Simulation summary

- low-density amorphous structure of InGaZnO₄ at 4.75 grams per cubic centimetre, O atom (bonded to 1 In and 2 Zn; 4.00 Å from the defect) at an O vacancy holding two H (charge +2; as one H on metal and a hydroxyl; the missing O was bonded to 2 In, 1 Ga and 1 Zn; nearest metals Ga at 1.9 Å, In at 2.2 Å, In at 2.6 Å, Zn at 2.6 Å and Zn at 3.5 Å): DFT-r2SCAN (remark: not checked against measurements; a learned potential made the glass; without the cell's charged background, about 0.2 eV higher per unit of positive charge; with the core hole its sign may differ) initial-state O 1s binding-energy shift (relative to its element's mean in the defect-free film) 0.06 eV, initial-state O 1s binding-energy shift (relative to the same atom without the defect) 0.43 eV